* amorphous indium gallium zinc oxide with an atomic ratio of In:Ga:Zn = 3:1:1, O atom (neighbours Ga at 1.85 Å (which has 4 O), In at 2.07 Å (6 O), In at 2.14 Å (6 O)), sample 5, generated by quenching, no defect introduced: DFT (r2SCAN) (remark: not checked against measurements; a learned potential made the glass) initial-state O 1s binding-energy shift (relative to its element's mean in the defect-free film) 0.25 eV
* amorphous In-Zn mixed oxide with a molar In-to-Zn ratio of 1:2, O atom (bonded to 1 In and 3 Zn; 3.56 Å from the defect) at interstitial H (charge -1; as a hydroxyl; nearest metals Zn at 2.5 Å, Zn at 2.7 Å, In at 2.8 Å, Zn at 2.8 Å and In at 3.1 Å): DFT (r2SCAN) (remark: not checked against measurements; a learned potential made the glass; it may ionize in a larger cell; metals trap two of the electrons, and in HSE06 such forms are almost never as stable as charge +1; includes a lasting rearrangement of the glass; without the cell's charged background, about 0.2 eV higher per unit of positive charge; with the core hole its sign may differ) initial-state O 1s binding-energy shift (relative to its element's mean in the defect-free film) 0.03 eV, initial-state O 1s binding-energy shift (relative to the same atom without the defect) 0.08 eV
* amorphous Ga-Zn mixed oxide with a molar Ga-to-Zn ratio of 2:1, O atom (bonded to 3 Ga and 1 Zn; 3.75 Å from the defect) at interstitial H (charge -1; as a hydroxyl; nearest metals Ga at 2.4 Å, Zn at 2.5 Å, Zn at 2.6 Å, Zn at 2.6 Å and Ga at 2.7 Å): DFT (r2SCAN) (remark: not checked against measurements; a learned potential made the glass; metals trap two of the electrons; includes a lasting rearrangement of the glass; without the cell's charged background, about 0.2 eV higher per unit of positive charge; with the core hole its sign may differ) initial-state O 1s binding-energy shift (relative to its element's mean in the defect-free film) 0.45 eV, initial-state O 1s binding-energy shift (relative to the same atom without the defect) 0.23 eV
* amorphous In-Ga mixed oxide with a molar In-to-Ga ratio of 2:1, O atom (bonded to 3 In and 1 Ga; 3.40 Å from the defect) at interstitial H (charge +1; as a hydroxyl; nearest metals Ga at 2.4 Å, In at 2.6 Å, Ga at 2.9 Å, In at 2.9 Å and In at 3.1 Å): DFT (r2SCAN) (remark: not checked against measurements; a learned potential made the glass; without the cell's charged background, about 0.2 eV higher per unit of positive charge; with the core hole its sign may differ) initial-state O 1s binding-energy shift (relative to its element's mean in the defect-free film) 0.37 eV, initial-state O 1s binding-energy shift (relative to the same atom without the defect) 0.42 eV
* amorphous In-Zn oxide (In:Zn = 1:5), O atom (bonded to 4 Zn; 3.99 Å from the defect) at an O vacancy (charge 0; the missing O was bonded to 1 In and 3 Zn; nearest metals Zn at 1.7 Å, In at 1.8 Å, Zn at 2.1 Å, Zn at 2.2 Å and Zn at 3.2 Å): DFT (r2SCAN) (remark: not checked against measurements; a learned potential made the glass; includes a lasting rearrangement of the glass; with the core hole its sign may differ) initial-state O 1s binding-energy shift (relative to its element's mean in the defect-free film) 0.17 eV, initial-state O 1s binding-energy shift (relative to the same atom without the defect) 0.00 eV
* amorphous In-Ga-Zn oxide (In:Ga:Zn = 2:1:2), O atom (bonded to 2 In, 1 Ga and 1 Zn; 2.76 Å from the defect) at an O vacancy holding two H (charge +2; as one H on metal and a hydroxyl; the missing O was bonded to 1 In, 1 Ga and 1 Zn; nearest metals Ga at 1.7 Å, In at 2.3 Å, Zn at 2.4 Å, In at 3.3 Å and Zn at 3.4 Å): DFT (r2SCAN) (remark: not checked against measurements; a learned potential made the glass; without the cell's charged background, about 0.2 eV higher per unit of positive charge; with the core hole its sign may differ) initial-state O 1s binding-energy shift (relative to its element's mean in the defect-free film) 0.71 eV, initial-state O 1s binding-energy shift (relative to the same atom without the defect) 0.04 eV
* amorphous In-Ga mixed oxide with a molar In-to-Ga ratio of 1:1, O atom (bonded to 2 In and 1 Ga; 3.54 Å from the defect) at interstitial H (charge +1; as a hydroxyl; nearest metals Ga at 2.4 Å, Ga at 2.5 Å, Ga at 2.5 Å, Ga at 2.6 Å and In at 3.2 Å): DFT (r2SCAN) (remark: not checked against measurements; a learned potential made the glass; without the cell's charged background, about 0.2 eV higher per unit of positive charge; with the core hole its sign may differ) initial-state O 1s binding-energy shift (relative to its element's mean in the defect-free film) -0.12 eV, initial-state O 1s binding-energy shift (relative to the same atom without the defect) 0.14 eV
* amorphous indium gallium zinc oxide with an atomic ratio of In:Ga:Zn = 2:3:1, O atom (bonded to 3 Ga; 2.92 Å from the defect) at interstitial H (charge +1; as a hydroxyl; nearest metals Ga at 2.3 Å, Ga at 2.5 Å, Ga at 2.5 Å, Ga at 2.9 Å and Zn at 3.0 Å): DFT (r2SCAN) (remark: not checked against measurements; a learned potential made the glass; includes a lasting rearrangement of the glass; without the cell's charged background, about 0.2 eV higher per unit of positive charge; with the core hole its sign may differ) initial-state O 1s binding-energy shift (relative to its element's mean in the defect-free film) 0.60 eV, initial-state O 1s binding-energy shift (relative to the same atom without the defect) 0.37 eV
* amorphous indium gallium zinc oxide with an atomic ratio of In:Ga:Zn = 1:4:1, O atom (bonded to 1 In, 1 Ga and 1 Zn; to 1 In, 2 Ga and 1 Zn without the defect; 3.88 Å from the defect) at interstitial H (charge -1; as H on metal; nearest metals In at 1.9 Å, In at 2.1 Å, Ga at 2.8 Å, In at 3.0 Å and Ga at 3.0 Å): DFT (r2SCAN) (remark: not checked against measurements; a learned potential made the glass; usually not the lowest form at this charge; without the cell's charged background, about 0.2 eV higher per unit of positive charge; with the core hole its sign may differ) initial-state O 1s binding-energy shift (relative to its element's mean in the defect-free film) -0.36 eV, initial-state O 1s binding-energy shift (relative to the same atom without the defect) -0.33 eV
* a-InGaZnO4 (low density, 4.75 g/cc), O atom (bonded to 1 Ga and 2 Zn; 3.96 Å from the defect) at interstitial H (charge -1; as a hydroxyl; nearest metals In at 2.5 Å, Zn at 2.7 Å, Zn at 2.7 Å, In at 3.6 Å and Ga at 3.6 Å): DFT (r2SCAN) (remark: not checked against measurements; a learned potential made the glass; metals trap two of the electrons, and in HSE06 such forms are almost never as stable as charge +1; without the cell's charged background, about 0.2 eV higher per unit of positive charge; with the core hole its sign may differ) initial-state O 1s binding-energy shift (relative to its element's mean in the defect-free film) -0.38 eV, initial-state O 1s binding-energy shift (relative to the same atom without the defect) -0.06 eV
* amorphous indium gallium zinc oxide with an atomic ratio of In:Ga:Zn = 2:1:3, O atom (bonded to 1 In, 1 Ga and 1 Zn; 2.91 Å from the defect) at an O vacancy holding one H (charge +1; as H on metal; the missing O was bonded to 2 In and 1 Ga; nearest metals In at 2.1 Å, In at 2.3 Å, Ga at 2.7 Å, Zn at 3.0 Å and Ga at 3.2 Å): DFT (r2SCAN) (remark: not checked against measurements; a learned potential made the glass; includes a lasting rearrangement of the glass; without the cell's charged background, about 0.2 eV higher per unit of positive charge; with the core hole its sign may differ) initial-state O 1s binding-energy shift (relative to its element's mean in the defect-free film) 0.24 eV, initial-state O 1s binding-energy shift (relative to the same atom without the defect) 0.01 eV
* amorphous In-Ga-Zn oxide (In:Ga:Zn = 1:2:1), O atom (bonded to 1 Ga and 2 Zn; 2.96 Å from the defect) at interstitial H (charge +1; as a hydroxyl; nearest metals Ga at 2.4 Å, Ga at 2.5 Å, In at 2.6 Å, Ga at 2.7 Å and In at 3.0 Å): DFT (r2SCAN) (remark: not checked against measurements; a learned potential made the glass; without the cell's charged background, about 0.2 eV higher per unit of positive charge; with the core hole its sign may differ) initial-state O 1s binding-energy shift (relative to its element's mean in the defect-free film) -0.24 eV, initial-state O 1s binding-energy shift (relative to the same atom without the defect) 0.00 eV
* amorphous In-Zn oxide (In:Zn = 5:1), O atom (bonded to 3 In; 3.91 Å from the defect) at interstitial H (charge -1; as H on metal; nearest metals In at 1.8 Å, In at 2.2 Å, In at 2.8 Å, In at 3.0 Å and In at 3.3 Å): DFT (r2SCAN) (remark: not checked against measurements; a learned potential made the glass; the structure isn't a minimum in HSE06; usually not the lowest form at this charge; without the cell's charged background, about 0.2 eV higher per unit of positive charge; with the core hole its sign may differ) initial-state O 1s binding-energy shift (relative to its element's mean in the defect-free film) -0.14 eV, initial-state O 1s binding-energy shift (relative to the same atom without the defect) -0.04 eV
* amorphous indium gallium zinc oxide with an atomic ratio of In:Ga:Zn = 5:1:6, O atom (bonded to 1 In, 1 Ga and 1 Zn; to 2 In, 1 Ga and 1 Zn without the defect; 3.22 Å from the defect) at an O vacancy (charge +2; the missing O was bonded to 2 In and 2 Zn; nearest metals In at 2.2 Å, Zn at 2.5 Å, Zn at 2.5 Å, Zn at 2.9 Å and Zn at 3.2 Å): DFT (r2SCAN) (remark: not checked against measurements; a learned potential made the glass; includes a lasting rearrangement of the glass; without the cell's charged background, about 0.2 eV higher per unit of positive charge; with the core hole its sign may differ) initial-state O 1s binding-energy shift (relative to its element's mean in the defect-free film) 0.04 eV, initial-state O 1s binding-energy shift (relative to the same atom without the defect) -0.07 eV
* amorphous Ga2O3, O atom (bonded to 3 Ga; 2.86 Å from the defect) at an O vacancy holding one H (charge -1; as H on metal; the missing O was bonded to 3 Ga; nearest metals Ga at 1.4 Å, Ga at 1.5 Å, Ga at 2.6 Å, Ga at 2.8 Å and Ga at 3.4 Å): DFT (r2SCAN) (remark: not checked against measurements; a learned potential made the glass; the structure isn't a minimum in HSE06; metals trap two of the electrons; without the cell's charged background, about 0.2 eV higher per unit of positive charge; with the core hole its sign may differ) initial-state O 1s binding-energy shift (relative to its element's mean in the defect-free film) -0.40 eV, initial-state O 1s binding-energy shift (relative to the same atom without the defect) -0.61 eV
* amorphous indium gallium zinc oxide with an atomic ratio of In:Ga:Zn = 10:1:1, O atom (bonded to 2 In, 1 Ga and 1 Zn; 2.99 Å from the defect) at an O vacancy with one H 2.5 Å away (charge -1; as H on metal; the missing O was bonded to 3 In and 1 Ga; the metals nearest to the vacant site are Ga at 1.6 Å, In at 2.1 Å, In at 2.2 Å, In at 2.4 Å and In at 3.6 Å): DFT (r2SCAN) (remark: not checked against measurements; a learned potential made the glass; the structure isn't a minimum in HSE06; metals trap two of the electrons, and in HSE06 such forms are almost never as stable as charge +1; without the cell's charged background, about 0.2 eV higher per unit of positive charge; with the core hole its sign may differ) initial-state O 1s binding-energy shift (relative to its element's mean in the defect-free film) 0.64 eV, initial-state O 1s binding-energy shift (relative to the same atom without the defect) -0.35 eV
* amorphous In-Zn mixed oxide with a molar In-to-Zn ratio of 2:1, O atom (bonded to 3 In and 1 Zn; 3.34 Å from the defect) at an O vacancy (charge 0; the missing O was bonded to 3 In; nearest metals In at 1.9 Å, In at 2.0 Å, In at 2.5 Å, Zn at 3.0 Å and Zn at 3.1 Å): DFT (r2SCAN) (remark: not checked against measurements; a learned potential made the glass; with the core hole its sign may differ) initial-state O 1s binding-energy shift (relative to its element's mean in the defect-free film) -0.21 eV, initial-state O 1s binding-energy shift (relative to the same atom without the defect) -0.09 eV
* amorphous In-Ga oxide (In:Ga = 1:2), O atom (bonded to 1 In and 2 Ga; 2.85 Å from the defect) (the lower in shift of 2 such) at an O vacancy holding two H (charge +2; as one H on metal and a hydroxyl; the missing O was bonded to 3 Ga; nearest metals Ga at 2.0 Å, Ga at 2.1 Å, Ga at 2.3 Å, Ga at 2.8 Å and Ga at 3.1 Å): DFT (r2SCAN) (remark: not checked against measurements; a learned potential made the glass; without the cell's charged background, about 0.2 eV higher per unit of positive charge; with the core hole its sign may differ) initial-state O 1s binding-energy shift (relative to its element's mean in the defect-free film) -0.83 eV, initial-state O 1s binding-energy shift (relative to the same atom without the defect) 0.03 eV
* amorphous Ga-Zn mixed oxide with a molar Ga-to-Zn ratio of 1:2, O atom (bonded to 4 Zn; 2.87 Å from the defect) at interstitial H (charge -1; as a hydroxyl; nearest metals Zn at 2.5 Å, Zn at 2.6 Å, Ga at 2.7 Å, Zn at 2.7 Å and Ga at 2.7 Å): DFT (r2SCAN) (remark: not checked against measurements; a learned potential made the glass; metals trap two of the electrons, and in HSE06 such forms are almost never as stable as charge +1; includes a lasting rearrangement of the glass; without the cell's charged background, about 0.2 eV higher per unit of positive charge; with the core hole its sign may differ) initial-state O 1s binding-energy shift (relative to its element's mean in the defect-free film) -0.03 eV, initial-state O 1s binding-energy shift (relative to the same atom without the defect) 0.29 eV
* amorphous In-Ga mixed oxide with a molar In-to-Ga ratio of 3:1, O atom (bonded to 4 In; 3.40 Å from the defect) at an O vacancy (charge +2; the missing O was bonded to 4 In; nearest metals In at 2.1 Å, In at 2.2 Å, In at 2.4 Å, In at 2.6 Å and In at 3.5 Å): DFT (r2SCAN) (remark: not checked against measurements; a learned potential made the glass; the structure isn't a minimum in HSE06; without the cell's charged background, about 0.2 eV higher per unit of positive charge; with the core hole its sign may differ) initial-state O 1s binding-energy shift (relative to its element's mean in the defect-free film) 0.17 eV, initial-state O 1s binding-energy shift (relative to the same atom without the defect) 0.04 eV
* amorphous In-Ga mixed oxide with a molar In-to-Ga ratio of 1:5, O atom (bonded to 3 Ga; 3.05 Å from the defect) at an O vacancy holding one H (charge -1; as H on metal; the missing O was bonded to 1 In and 2 Ga; nearest metals Ga at 1.7 Å, In at 1.8 Å, Ga at 2.2 Å, Ga at 3.2 Å and Ga at 3.3 Å): DFT (r2SCAN) (remark: not checked against measurements; a learned potential made the glass; metals trap two of the electrons, and in HSE06 such forms are almost never as stable as charge +1; without the cell's charged background, about 0.2 eV higher per unit of positive charge; with the core hole its sign may differ) initial-state O 1s binding-energy shift (relative to its element's mean in the defect-free film) 0.72 eV, initial-state O 1s binding-energy shift (relative to the same atom without the defect) 0.02 eV
* amorphous In-Ga-Zn oxide (In:Ga:Zn = 1:1:2), O atom (bonded to 1 In and 3 Zn; 2.56 Å from the defect) at an O vacancy with one H 2.1 Å away (charge -1; as H on metal; the missing O was bonded to 1 Ga and 3 Zn; the metals nearest to the vacant site are Ga at 1.5 Å, Zn at 1.7 Å, Zn at 1.8 Å, Zn at 2.0 Å and Zn at 3.3 Å): DFT (r2SCAN) (remark: not checked against measurements; a learned potential made the glass; it may ionize in a larger cell; metals trap two of the electrons, and in HSE06 such forms are almost never as stable as charge +1; without the cell's charged background, about 0.2 eV higher per unit of positive charge; with the core hole its sign may differ) initial-state O 1s binding-energy shift (relative to its element's mean in the defect-free film) -0.50 eV, initial-state O 1s binding-energy shift (relative to the same atom without the defect) -0.22 eV
* amorphous Ga-Zn mixed oxide with a molar Ga-to-Zn ratio of 5:1, O atom (bonded to 3 Ga and 1 Zn; 3.76 Å from the defect) at an O vacancy (charge +2; the missing O was bonded to 3 Ga; nearest metals Ga at 2.2 Å, Ga at 2.4 Å, Ga at 2.5 Å, Ga at 2.5 Å and Ga at 2.8 Å): DFT (r2SCAN) (remark: not checked against measurements; a learned potential made the glass; includes a lasting rearrangement of the glass; without the cell's charged background, about 0.2 eV higher per unit of positive charge; with the core hole its sign may differ) initial-state O 1s binding-energy shift (relative to its element's mean in the defect-free film) -0.36 eV, initial-state O 1s binding-energy shift (relative to the same atom without the defect) -0.03 eV
* amorphous Ga-Zn mixed oxide with a molar Ga-to-Zn ratio of 1:1, O atom (bonded to 1 Ga and 2 Zn; 2.93 Å from the defect) at an O vacancy holding two H (charge +2; as one H on metal and a hydroxyl; the missing O was bonded to 1 Ga and 2 Zn; nearest metals Ga at 1.7 Å, Zn at 2.1 Å, Zn at 2.1 Å, Zn at 2.9 Å and Zn at 3.8 Å): DFT (r2SCAN) (remark: not checked against measurements; a learned potential made the glass; without the cell's charged background, about 0.2 eV higher per unit of positive charge; with the core hole its sign may differ) initial-state O 1s binding-energy shift (relative to its element's mean in the defect-free film) -0.14 eV, initial-state O 1s binding-energy shift (relative to the same atom without the defect) 0.18 eV
* amorphous In-Zn mixed oxide with a molar In-to-Zn ratio of 1:1, O atom (bonded to 1 In and 3 Zn; 2.65 Å from the defect) at interstitial H (charge -1; as a hydroxyl; nearest metals Zn at 2.4 Å, Zn at 2.5 Å, Zn at 2.8 Å, Zn at 2.8 Å and Zn at 2.8 Å): DFT (r2SCAN) (remark: not checked against measurements; a learned potential made the glass; it may ionize in a larger cell; metals trap two of the electrons, and in HSE06 such forms are almost never as stable as charge +1; without the cell's charged background, about 0.2 eV higher per unit of positive charge; with the core hole its sign may differ) initial-state O 1s binding-energy shift (relative to its element's mean in the defect-free film) -0.62 eV, initial-state O 1s binding-energy shift (relative to the same atom without the defect) -0.43 eV
* amorphous In2O3, O atom (bonded to 3 In; 2.86 Å from the defect) at interstitial H (charge -1; as H on metal; nearest metals In at 1.8 Å, In at 2.0 Å, In at 3.1 Å, In at 3.2 Å and In at 3.2 Å): DFT (r2SCAN) (remark: not checked against measurements; a learned potential made the glass; usually not the lowest form at this charge; without the cell's charged background, about 0.2 eV higher per unit of positive charge; with the core hole its sign may differ) initial-state O 1s binding-energy shift (relative to its element's mean in the defect-free film) -0.56 eV, initial-state O 1s binding-energy shift (relative to the same atom without the defect) -0.13 eV
* amorphous indium gallium zinc oxide with an atomic ratio of In:Ga:Zn = 3:2:1, O atom (bonded to 1 Ga and 3 Zn; 3.93 Å from the defect) at interstitial H (charge -1; as H on metal; nearest metals Zn at 1.7 Å, Zn at 1.8 Å, Ga at 3.1 Å, Zn at 3.1 Å and Ga at 3.2 Å): DFT (r2SCAN) (remark: not checked against measurements; a learned potential made the glass; usually not the lowest form at this charge; without the cell's charged background, about 0.2 eV higher per unit of positive charge; with the core hole its sign may differ) initial-state O 1s binding-energy shift (relative to its element's mean in the defect-free film) -0.14 eV, initial-state O 1s binding-energy shift (relative to the same atom without the defect) -0.13 eV
* amorphous Ga-Zn mixed oxide with a molar Ga-to-Zn ratio of 1:5, O atom (bonded to 4 Zn; 3.08 Å from the defect) at an O vacancy holding one H (charge +1; as H on metal; the missing O was bonded to 5 Zn; nearest metals Zn at 2.1 Å, Zn at 2.1 Å, Zn at 2.4 Å, Zn at 2.4 Å and Zn at 2.8 Å): DFT (r2SCAN) (remark: not checked against measurements; a learned potential made the glass; without the cell's charged background, about 0.2 eV higher per unit of positive charge; with the core hole its sign may differ) initial-state O 1s binding-energy shift (relative to its element's mean in the defect-free film) -0.37 eV, initial-state O 1s binding-energy shift (relative to the same atom without the defect) 0.17 eV
* amorphous In-Zn mixed oxide with a molar In-to-Zn ratio of 1:3, O atom (bonded to 4 Zn; 2.90 Å from the defect) at an O vacancy (charge 0; the missing O was bonded to 1 In and 3 Zn; nearest metals Zn at 1.6 Å, Zn at 1.8 Å, Zn at 1.8 Å, In at 2.6 Å and Zn at 3.1 Å): DFT (r2SCAN) (remark: not checked against measurements; a learned potential made the glass; with the core hole its sign may differ) initial-state O 1s binding-energy shift (relative to its element's mean in the defect-free film) -0.02 eV, initial-state O 1s binding-energy shift (relative to the same atom without the defect) -0.03 eV
* amorphous indium gallium zinc oxide with an atomic ratio of In:Ga:Zn = 4:1:1, O atom (bonded to 1 In, 1 Ga and 1 Zn; 3.29 Å from the defect) at an O vacancy holding two H (charge +2; as one H on metal and a hydroxyl; the missing O was bonded to 3 In and 1 Zn; nearest metals In at 2.1 Å, In at 2.3 Å, Zn at 2.3 Å, In at 2.6 Å and Ga at 3.3 Å): DFT (r2SCAN) (remark: not checked against measurements; a learned potential made the glass; without the cell's charged background, about 0.2 eV higher per unit of positive charge; with the core hole its sign may differ) initial-state O 1s binding-energy shift (relative to its element's mean in the defect-free film) 0.16 eV, initial-state O 1s binding-energy shift (relative to the same atom without the defect) 0.06 eV